Q: What does PBEsol give for lanthanum and yttrium co-doped monoclinic HfO₂ (P21/c) on 3.12% and 3.12% of cation sites respectively, with 1.56% of O sites vacant for charge compensation (stress-free, one quasi-random Hf30LaYO63 cell) (remark: not checked against measurements)?
A: The energy relative to the polar orthorhombic Pca2_1 phase is -40.9 meV per formula unit.